{"formula": "2H-MoSe2", "sg": "P63/mmc", "case": "Be on Mo's site", "xc": "HSE06", "nearest-neighbour Be–Se distance, charge state 0 [Å]": 2.15, "off-center distance of the Be dopant, charge state 0 [Å]": 0.83, "nearest-neighbour Be–Se distance, charge state -1 [Å]": 2.15, "off-center distance of the Be dopant, charge state -1 [Å]": 0.78, "nearest-neighbour Be–Se distance, charge state -2 [Å]": 2.16, "off-center distance of the Be dopant, charge state -2 [Å]": 0.74}